DFT results

* hexagonal Ru in No. 194, adsorbed B* on the (0001) facet, unreconstructed, with the A step (close-packed, with a square microfacet), on the vicinal (01-19) surface with terraces 10.5 Å wide on average, between A and B steps in turn, one B per 8.1 Å of step: GGA-PBEsol (remark: the same calculation in r2SCAN+rVV10 missed its lab check) energy gain on moving from the preferred terrace site to the preferred step site (positive if more stable at the step) 0.83 eV, shift in step-edge energy per unit length for terrace-to-step transfer of boron -103 meV/Å, log₁₀(θ_step/θ_terrace) for the most favorable step and terrace sites in the dilute Boltzmann limit at 25 °C 14.0, log₁₀(θ_step/θ_terrace) for the most favorable step and terrace sites in the dilute Boltzmann limit at 200 °C 8.8, log₁₀(θ_step/θ_terrace) for the most favorable step and terrace sites in the dilute Boltzmann limit at 400 °C 6.2
* Rh in Fm-3m, solute Sn on the (111) surface, unreconstructed, with the B step (close-packed, with a triangular microfacet), on the vicinal (332) surface with terraces 12.3 Å wide, one Sn per 8.0 Å of step: r2SCAN+rVV10 on rescaled PBEsol geometries (remark: this method missed its lab check; run without spin, though the metal is nearly magnetic) energy gain on moving from the preferred terrace site to the preferred step site (positive if more stable at the step) 0.39 eV, shift in step-edge energy per unit length for terrace-to-step transfer of tin -48 meV/Å, log₁₀(θ_step/θ_terrace) for the most favorable step and terrace sites in the dilute Boltzmann limit at 25 °C 6.5, log₁₀(θ_step/θ_terrace) for the most favorable step and terrace sites in the dilute Boltzmann limit at 200 °C 4.1, log₁₀(θ_step/θ_terrace) for the most favorable step and terrace sites in the dilute Boltzmann limit at 400 °C 2.9
* Mo in Im-3m, solute Zn on the (110) surface, unreconstructed, with the step along [1-11], on the vicinal (5 4 -1) surface with terraces 11.5 Å wide, one Zn per 8.1 Å of step: r2SCAN+rVV10 on rescaled PBEsol geometries (remark: this method missed its lab check) energy gain on moving from the preferred terrace site to the preferred step site (positive if more stable at the step) 0.28 eV, shift in step-edge energy per unit length for terrace-to-step transfer of zinc -34 meV/Å, log₁₀(θ_step/θ_terrace) for the most favorable step and terrace sites in the dilute Boltzmann limit at 25 °C 4.8, log₁₀(θ_step/θ_terrace) for the most favorable step and terrace sites in the dilute Boltzmann limit at 200 °C 3.0, log₁₀(θ_step/θ_terrace) for the most favorable step and terrace sites in the dilute Boltzmann limit at 400 °C 2.1